Compound & Symmetry & Theory & Remark & Result \\
\hline
Cd4Mg2Se3STe2 & C2, #5 & GLLB-SC & doubtful & directional harmonic mean hole mass ⟨1/mh*⟩⁻¹ 0.362 m_e \\
Ba6ZrSe2S6 & Fm-3m, #225 & DFT (r2SCAN) & doubtful & directional harmonic mean hole mass ⟨1/mh*⟩⁻¹ 0.873 m_e \\
GaAlTe2 & P-6m2, #187 & vdW-DF2 & - & directional harmonic mean hole mass ⟨1/mh*⟩⁻¹ 0.166 m_e; Hill-averaged shear modulus GH 11.52 GPa; E_Hill 28.92 GPa; C11 57.74 GPa; C12 14.95 GPa \\
ScNaTe2 & P-421m, #113 & DFT-PBEsol & - & directional harmonic mean hole mass ⟨1/mh*⟩⁻¹ 0.478 m_e \\
InAlPSb & Cm, #8 & DFT (r2SCAN) & doubtful & directional harmonic mean hole mass ⟨1/mh*⟩⁻¹ 0.200 m_e \\
HHgOF & Pnma, #62 & DFT (r2SCAN) & - & directional harmonic mean hole mass ⟨1/mh*⟩⁻¹ 1.448 m_e \\
Nb4Ir4Ga2BiSb & I-4, #82 & r²SCAN+rVV10 & - & directional harmonic mean hole mass ⟨1/mh*⟩⁻¹ 0.454 m_e \\
LaSb2O4I & P4/mmm, #123 & DFT (r2SCAN) & - & directional harmonic mean hole mass ⟨1/mh*⟩⁻¹ 0.595 m_e \\
Sn3Ge3S3Te2Se & Cm, #8 & DFT (r2SCAN) & - & directional harmonic mean hole mass ⟨1/mh*⟩⁻¹ 0.314 m_e; ω_max(Γ) of the simulation cell 223.1 cm^-1; formation energy referenced to the R3m phases of SnGeSTe and SnGeSSe 0.084 meV atom⁻¹ \\
AgSb3O6 & P2/m, #10 & AM05 & doubtful & directional harmonic mean hole mass ⟨1/mh*⟩⁻¹ 1.215 m_e \\
Cs2RbNbSe3Te & Cm, #8 & DFT-PBEsol & - & directional harmonic mean hole mass ⟨1/mh*⟩⁻¹ 1.800 m_e; Hill-averaged shear modulus GH 4.55 GPa; E_Hill 12.23 GPa; ω_max(Γ) of the simulation cell 316.3 cm^-1; formation energy referenced to the R3m phases of Rb3NbSe3Te and Cs3NbSe3Te 1.271 meV atom⁻¹; ν (Hill average) 0.343 \\
GaBP2 & P-4m2, #115 & PBEsol+D3 & - & directional harmonic mean hole mass ⟨1/mh*⟩⁻¹ 0.244 m_e \\
Ruddlesden-Popper Rb3Cd2Cl7 & - & r²SCAN+rVV10 & doubtful & directional harmonic mean hole mass ⟨1/mh*⟩⁻¹ 1.934 m_e \\
Ga6ScAlO12 & R-3 & WC & - & directional harmonic mean hole mass ⟨1/mh*⟩⁻¹ 2.211 m_e \\
AgTlSnCl6 & P312 & DFT-PBEsol & - & directional harmonic mean hole mass ⟨1/mh*⟩⁻¹ 1.512 m_e; Hill-averaged shear modulus GH 5.08 GPa; E_Hill 13.93 GPa; C11 32.11 GPa; C12 21.85 GPa; C13 13.21 GPa \\
Rb2KIrCl6 & I4/m, #87 & DFT (r2SCAN) & doubtful & directional harmonic mean hole mass ⟨1/mh*⟩⁻¹ 5.455 m_e \\
BaMgAsH & P3m1 & DFT-PBEsol & - & directional harmonic mean hole mass ⟨1/mh*⟩⁻¹ 0.446 m_e; Hill-averaged shear modulus GH 28.46 GPa; E_Hill 69.21 GPa; C11 104.2 GPa; C12 40.57 GPa \\
La2InS4Cl & C2/m & r²SCAN+D3(BJ)-ATM & - & directional harmonic mean hole mass ⟨1/mh*⟩⁻¹ 0.575 m_e \\
In4TeSe2S & Pm & EV93 & - & directional harmonic mean hole mass ⟨1/mh*⟩⁻¹ 0.304 m_e \\
Al4BSb5 & Imm2, #44 & DFT (r2SCAN) & - & directional harmonic mean hole mass ⟨1/mh*⟩⁻¹ 0.169 m_e \\
KTlS2 & P-6m2 & DFT (r2SCAN) & - & directional harmonic mean hole mass ⟨1/mh*⟩⁻¹ 1.349 m_e \\
Mg3SSe2 & P3m1 & r²SCAN+D3(BJ)-ATM & - & directional harmonic mean hole mass ⟨1/mh*⟩⁻¹ 0.857 m_e \\
Rb4Pt2S2TeSe & Cm, #8 & DFT-PBEsol & doubtful & directional harmonic mean hole mass ⟨1/mh*⟩⁻¹ 1.255 m_e \\
MgGeTeO6 & P312 & DFT (r2SCAN) & doubtful & directional harmonic mean hole mass ⟨1/mh*⟩⁻¹ 3.006 m_e \\